Calculated properties

Li2Au2SeS (space group #12), -0.5% (010) biaxial strain by r2SCAN → E(ε) − E(0) 0.194 meV per atom, half-trace of the in-plane stress tensor (compression negative) -0.210 GPa
Pb4CdS3Se2 (space group #160) by HSE06 → mean atomic volume 26.3 Å^3/atom
germanium(II) oxide (GeO) (space group #64) by HSE06@PBE → calculated bandgap energy 2.73 eV
Hf2Sn (space group I4/mmm), +1.5% biaxial strain in the (001) plane by r2SCAN+SOC → mean atomic volume 22.0 Å^3/atom